First-principles data

Calculations on La4 P1 Te3 (Cmmm, no. 65) with HSE06 yield a density of states within about 0.2 eV of the Fermi level of 0.427 states/eV per atom.